Computed values

r2SCAN gives CdTlAs (space group Pnma) a magnetic moment per atom of 0.00 μB/atom.
r2SCAN gives the (21-30) face of hexagonal LaPd5 (space group P6/mmm, No. 191) an electron work function of 3.90 eV.
r2SCAN predicts that triclinic Ta2NbO8 (space group P-1, No. 2) has a volume of 13.3 Å³/atom.
r2SCAN gives Er2NiAs2 (space group P63/mmc) a formation enthalpy of -1.41 eV per atom.
HSE06 predicts that monoclinic ReSiO4 (space group C2/m, No. 12) has a volume of 9.3 Å³/atom.
r²SCAN+rVV10 gives orthorhombic MgCoSb2 (space group Pnma, No. 62) a largest site-resolved magnetic moment of 0.55 Bohr magnetons, a magnetisation μ_0M of 0.06 T, a magnitude of the spin polarization at the Fermi level of 25 % and an E(lowest non-FM order) − E(FM) of 9 meV per magnetic atom.
r2SCAN predicts that rhombohedral Sc12Ti3Fe5Ni3Be (space group R3m, No. 160) has an incompressibility of 86 GPa.
r2SCAN predicts that the (10-10) face of ε-niobium nitride (space group P6_3/mmc, No. 194) has a surface formation energy of 1.40 J m-2.
r2SCAN gives orthorhombic Ba2Ge (space group Pnma, No. 62) a D_calc of 4.86 g cm⁻³, an energy relative to competing phases of 37 meV atom⁻¹, an atomisation energy per atom of 3.25 eV per atom and a N(E_F) of 0.01 per eV per atom.
r²SCAN+rVV10 gives rhombohedral Mg4Se3S (space group R3m, No. 160) a formation enthalpy of -1.49 eV per atom.
HSE06 gives orthorhombic calcium carbonate (space group C222_1, No. 20) a calculated energy gap of 7.80 eV.
r2SCAN predicts that triclinic CuSc3O6 (space group P-1, No. 2) has a formation enthalpy of -2.97 eV per atom.
r²SCAN+U gives tetragonal chromium vanadate (space group P4_1, No. 76) a D_calc of 4.62 g cm⁻³ and an energy relative to competing phases of 43 meV atom⁻¹.
r2SCAN gives orthorhombic SrCrCoPdP3 (space group Cmcm, No. 63) a volume of 17.1 Å³/atom.
r2SCAN predicts that monoclinic ZrMnAu2 (space group C2/m, No. 12) has a largest site-resolved magnetic moment of 3.86 Bohr magnetons, a magnetisation μ_0M of 0.00 T, a magnitude of the spin polarization at the Fermi level of 0.00 % and an E(lowest non-FM order) − E(FM) of -183 meV per magnetic atom.
r2SCAN predicts that trigonal BaZn3O4 (space group P3_121, No. 152) has a magnetic moment per atom of 0.00 μB/atom.
r²SCAN+rVV10 gives tetragonal gallium monoxide (space group P4_2/m, No. 84) a modulus of rigidity of 29 GPa and a Young's modulus (Y) of 79 GPa.
r2SCAN predicts that the (110) face of tetragonal Fe5Al4 (space group I4/mmm, No. 139) has an electron work function of 4.64 eV.
r²SCAN+rVV10 predicts that tetragonal HgBH4 (space group P4_2/mnm, No. 136) has a D_calc of 5.03 g cm⁻³, an energy relative to competing phases of 146 meV atom⁻¹ and an atomisation energy per atom of 2.62 eV per atom.
r2SCAN gives the (100) face of orthorhombic Mo5Mn6Si8 (space group Pnma, No. 62) a surface formation energy of 2.11 J m-2.
r2SCAN predicts that monoclinic Sr2Pd2O5 (space group P2_1/c, No. 14) has a formation enthalpy of -1.72 eV per atom.
r2SCAN predicts that orthorhombic Cs2ZnPb (space group Cmcm, No. 63) has a D_calc of 4.94 g cm⁻³, an energy relative to competing phases of -11 meV atom⁻¹ and an atomisation energy per atom of 1.64 eV per atom.
r2SCAN gives orthorhombic TaSn (space group Pmm2, No. 25) a volume of 21.6 Å³/atom.
r2SCAN gives cubic CaFe8As25 (space group Pm-3, No. 200) a largest site-resolved magnetic moment of 1.16 Bohr magnetons, a magnetisation μ_0M of 0.00 T, a magnitude of the spin polarization at the Fermi level of 0.00 % and an E(lowest non-FM order) − E(FM) of -16.1 meV per magnetic atom.
r²SCAN+U predicts that monoclinic CdFe2Mo2O10 (space group P2_1/c, No. 14) has a volume of 12.9 Å³/atom.
r2SCAN predicts that Fe3Ru3Ag (space group P6/mmm) has a formation enthalpy of 0.34 eV per atom.
r2SCAN gives tetragonal FeAgAl2 (space group P4/mmm, No. 123) a formation enthalpy of -0.15 eV per atom.
r2SCAN gives NaReSiO6 (space group P312) a D_calc of 5.25 g cm⁻³, an energy relative to competing phases of 240 meV atom⁻¹ and an atomisation energy per atom of 5.46 eV per atom.
r2SCAN gives tetragonal YFe5 (space group I4mm, No. 107) a largest site-resolved magnetic moment of 2.88 Bohr magnetons, a magnetisation μ_0M of 1.64 T, a magnitude of the spin polarization at the Fermi level of 46 % and an E(lowest non-FM order) − E(FM) of 27 meV per magnetic atom.
r2SCAN gives monoclinic Pb2ScRuO6 (space group C2/m, No. 12) an incompressibility of 168 GPa.
r²SCAN+U gives Mn2HfF12 (space group R-3) (remark: the magnetic order is undecided) a largest site-resolved magnetic moment of 2.35 Bohr magnetons, a magnetisation μ_0M of 0.33 T and an E(lowest non-FM order) − E(FM) of 0.0 meV per magnetic atom.
HSE06 predicts that triclinic AcBN2 (space group P-1, No. 2) has a calculated smallest direct band-gap energy E_g,dir of 3.29 eV.